Simulation summary

crystal & space group & case & observed & functional & remark & result \\
\hline
NbAs & I4$_1$md, No. 109 & - & - & SevenNet-0 (machine-learned potential) & - & lowest optical phonon at the zone centre (negative if imaginary) 107.4 cm⁻¹ \\
ZnHgSeTe & Pmm2, No. 25 & - & - & PET-OMAD-S (machine-learned potential) & - & lowest optical phonon at the zone centre (negative if imaginary) 29.66 cm⁻¹ \\
wurtzite HgSe & P6$_3$mc, No. 186 & - & - & WC & - & lowest optical phonon at the zone centre (negative if imaginary) 19.41 cm⁻¹ \\
TaS$_2$ & - & atomically thin sheet & - & PET-OMat-S (machine-learned potential) & - & lowest optical phonon at the zone centre (negative if imaginary) 228.5 cm⁻¹ \\
1T-TiS$_2$ & P$\bar{3}$m1, No. 164 & - & - & GFN1-xTB (tight binding) & doubtful: it relaxed to a cell whose proportions differ from the given one's by over 8% & lowest optical phonon at the zone centre (negative if imaginary) 224.1 cm⁻¹ \\
ordered Ta$_{0.75}$Nb$_{0.25}$S$_2$ & - & atomically thin sheet, in-plane ε$_{xx}$ = ε$_{yy}$ = +2% & - & PBEsol & - & lowest optical phonon at the zone centre (negative if imaginary) 87.98 cm⁻¹ \\
WNbS$_4$ & P$\bar{6}$m2, No. 187 & (0001) in-plane biaxial strain of +1.5% & - & PBE+D3(BJ) & - & lowest optical phonon at the zone centre (negative if imaginary) 26.36 cm⁻¹ \\
Na$_2$Al$_2$SiPb & P4mm, No. 99 & - & - & PET-OMat-S (machine-learned potential) & - & lowest optical phonon at the zone centre (negative if imaginary) 64.37 cm⁻¹ \\
B32 AlLi & - & - & - & TPSS & doubtful: the pseudopotential, basis or grid may have caused an error & lowest optical phonon at the zone centre (negative if imaginary) -253.3 cm⁻¹ \\
Nb$_2$ZnLi$_2$O$_7$ & I4/mmm, No. 139 & - & - & MACE-MPA-0 (machine-learned potential) & - & lowest optical phonon at the zone centre (negative if imaginary) -165.6 cm⁻¹ \\
cubic perovskite AlYO$_3$ & Pm$\bar{3}$m, No. 221 & - & - & MACE-MPA-0 (machine-learned potential) & - & lowest optical phonon at the zone centre (negative if imaginary) -47.18 cm⁻¹ \\
AlIr$_2$Mg & Fm$\bar{3}$m, No. 225 & - & - & r2SCAN & - & lowest optical phonon at the zone centre (negative if imaginary) 156.5 cm⁻¹ \\
β-Zr$_2$N$_2$S & - & under uniaxial strain of -3% in the [1$\bar{1}$00] direction & - & r2SCAN & - & lowest optical phonon at the zone centre (negative if imaginary) 65.85 cm⁻¹; mean electronic relative permittivity 8.637; long-wavelength refractive index (mean over directions) 2.939 \\
GeSi$_5$ & Imm2, No. 44 & under uniaxial strain of +3% in the [001] direction, other dimensions fixed & - & CHGNet 0.3.0 (machine-learned potential) & - & lowest optical phonon at the zone centre (negative if imaginary) 95.21 cm⁻¹ \\
MoSnS4 & P-6m2 & - & - & optB88-vdW & - & lowest optical phonon at the zone centre (negative if imaginary) -35.20 cm⁻¹ \\
SnSi2Ge3 & I-4m2 & - & - & PET-OMat-S (machine-learned potential) & - & lowest optical phonon at the zone centre (negative if imaginary) 62.15 cm⁻¹ \\
Fe2CoNi & P4mm & - & - & EAM (force field) & - & lowest optical phonon at the zone centre (negative if imaginary) 51.55 cm⁻¹ \\
Ag$_3$Pd & Cmmm, No. 65 & - & - & PET-OMat-S (machine-learned potential) & - & lowest optical phonon at the zone centre (negative if imaginary) 72.53 cm⁻¹ \\
NaGe2 & P-3m1 & on the lattice of SrGe2 & - & PBEsol & - & lowest optical phonon at the zone centre (negative if imaginary) 102.6 cm⁻¹ \\
Heusler Ru$_2$AlTi & Fm$\bar{3}$m, No. 225 & - & - & PBE & - & lowest optical phonon at the zone centre (negative if imaginary) 184.2 cm⁻¹ \\
AlScIn$_2$N$_4$ & Pm, No. 6 & fixed In$_2$GaAlN$_4$ cell & - & PBEsol & - & lowest optical phonon at the zone centre (negative if imaginary) 86.90 cm⁻¹ \\
Al$_6$WTi & P4/mmm, No. 123 & -2.4% equibiaxial strain in (001), other strain components zero & - & PBE & - & lowest optical phonon at the zone centre (negative if imaginary) 136.4 cm⁻¹ \\
B$_2$Al$_3$P$_2$As$_3$ & Imm2, No. 44 & - & - & PET-MAD-S 1.6 (machine-learned potential) & - & lowest optical phonon at the zone centre (negative if imaginary) 82.27 cm⁻¹ \\
Bi$_2$S$_3$ & R$\bar{3}$m, No. 166 & +1.5% equibiaxial strain in (0001), other strain components zero & - & PET-MAD-S 1.6+D3(BJ) (machine-learned potential) & - & lowest optical phonon at the zone centre (negative if imaginary) 38.59 cm⁻¹ \\
ordered Si$_{0.5}$Ge$_{0.5}$ & Imm2, No. 44 & (001) in-plane biaxial strain of +1% & - & Tersoff (force field) & - & lowest optical phonon at the zone centre (negative if imaginary) 115.0 cm⁻¹ \\
ordered W$_{0.5}$Mo$_{0.5}$ & Cmmm, No. 65 & +2% equibiaxial strain in (100), other strain components zero & - & EAM (force field) & - & lowest optical phonon at the zone centre (negative if imaginary) 142.4 cm⁻¹ \\
ordered Cd$_{0.5}$Zn$_{0.5}$Te & R3m, No. 160 & (0001) in-plane biaxial strain of -2.4% & - & PET-OMat-S (machine-learned potential) & - & lowest optical phonon at the zone centre (negative if imaginary) 33.59 cm⁻¹ \\
ordered CsI$_{0.5}$Br$_{0.5}$ & Fm$\bar{3}$m, No. 225 & (001) in-plane biaxial strain of +1.6% & - & PBE & - & lowest optical phonon at the zone centre (negative if imaginary) 39.93 cm⁻¹ \\
1T-PtS$_2$ & - & - & - & GFN1-xTB (tight binding) & - & lowest optical phonon at the zone centre (negative if imaginary) -252.0 cm⁻¹ \\
2H-SnS$_2$ & - & [11$\bar{2}$0], [0001] shear strain component = +1.5% & - & PBE+D3(BJ) & - & lowest optical phonon at the zone centre (negative if imaginary) 199.7 cm⁻¹ \\
LaY & P-6m2 & at 8 GPa & - & PBE & - & lowest optical phonon at the zone centre (negative if imaginary) 49.00 cm⁻¹ \\
AlN & F-43m & +1% uniaxial strain along [001] & unstrained AlN (P63mc): refractive index 2.1 (infrared); unstrained AlN (zinc blende, F-43m): electronic permittivity 4.2 & PBE & - & lowest optical phonon at the zone centre (negative if imaginary) 632.0 cm⁻¹; mean electronic relative permittivity 4.625; long-wavelength refractive index (mean over directions) 2.151; birefringence (extraordinary less ordinary index) -0.002 \\